{"compound": "BiSb2S3", "space_group": "P-3m1, no. 164", "system": "wavelength: 1550, thickness: 10", "method": "r2SCAN meta-GGA", "R(1550 nm) [%]": 44, "plasmonic quality factor −ε1/ε2 at 1550 nm": 0.00, "CIE L*": 75, "a* (redness/greenness)": -1, "b* value": -6, "C* value in CIELAB colour space": 6}